Calculated properties

1. HgI2 (mercuric iodide) (Cmce): HSE06+D3 (remark: with spin-orbit coupling) energy above competing phases 37 meV/atom